Computed values

According to optB88-vdW, GeSi<sub>2</sub>N<sub>4</sub> in P2<sub>1</sub>/m has a formation energy of -0.8 eV/atom.
At the PET-MAD-S 1.6 (machine-learned potential) level, ordered Ga<sub>0.75</sub>Al<sub>0.25</sub>Sb in P3m1 shows a formation energy of -0.2 eV/atom.
According to TPSS, Cs<sub>2</sub>BaV<sub>4</sub>O<sub>12</sub> in P4/mmm has a formation energy of -2.5 eV/atom.
At the r2SCAN level, Ga<sub>7</sub>PSb<sub>6</sub> in R3m shows a formation energy of -0.2 eV/atom.
According to PET-OMAD-S (machine-learned potential), YGa<sub>3</sub>N<sub>4</sub> in Pm-3m has a formation energy of -0.4 eV/atom.
According to LDA, FeCoPtRh in Pmmm has a formation energy of -0.1 eV/atom.
According to TPSS, GeSb<sub>2</sub>Se<sub>2</sub>Te<sub>2</sub> in R-3m (remark: doubtful: it includes the strain energy of another functional's geometry) has a formation energy of 0.0 eV/atom.
According to TPSS, Zr2SiGe in Pmmm (remark: doubtful: it includes the strain energy of another functional's geometry) has a formation energy of -0.6 eV/atom.